{"formula": "ZrMoN2", "sg": "P-6m2", "xc": "r2SCAN meta-GGA", "formation energy per atom [eV per atom]": -1.07}